When AlGa<sub>3</sub>P<sub>2</sub>Sb<sub>2</sub> in P3m1 (uniaxial strain ∥ [11-20]: +2%) is calculated with r2SCAN (remark: without LO-TO splitting), the highest phonon wavenumber at q = 0 (without LO–TO splitting) is 425 cm⁻¹.
When Ga<sub>4</sub>S<sub>5</sub>Se<sub>3</sub> in P1 is calculated with PBEsol (remark: without LO-TO splitting), the highest phonon wavenumber at q = 0 (without LO–TO splitting) is 381 cm⁻¹.
When LiLuC2O6 in R-3 (+1.6% uniaxial strain along [0001]) is calculated with r2SCAN (remark: without LO-TO splitting), the highest phonon wavenumber at q = 0 (without LO–TO splitting) is 1445 cm⁻¹.
When Ti2Os3P2 in R3m is calculated with PBEsol+U (remark: without LO-TO splitting), the highest phonon wavenumber at q = 0 (without LO–TO splitting) is 335 cm⁻¹.
When AlAs<sub>4</sub>Ga<sub>2</sub>In in Amm2 is calculated with PET-OMAD-S (machine-learned potential) (remark: without LO-TO splitting), the highest phonon wavenumber at q = 0 (without LO–TO splitting) is 338 cm⁻¹.
When cubic magnesium dioxide (+3% [001] uniaxial strain, lateral dimensions fixed) is calculated with MACE-MPA-0 (machine-learned potential) (remark: without LO-TO splitting), the highest phonon wavenumber at q = 0 (without LO–TO splitting) is 752 cm⁻¹.
We ran HSE06 on AlMgSr<sub>2</sub> in R3m (remark: without LO-TO splitting) and found that its highest phonon wavenumber at q = 0 (without LO–TO splitting) is 283 cm⁻¹.
When CdF<sub>6</sub>Si in R-3 (under biaxial strain of +1% in the (10-10) plane) is calculated with SevenNet-0 (machine-learned potential) (remark: without LO-TO splitting), the highest phonon wavenumber at q = 0 (without LO–TO splitting) is 671 cm⁻¹.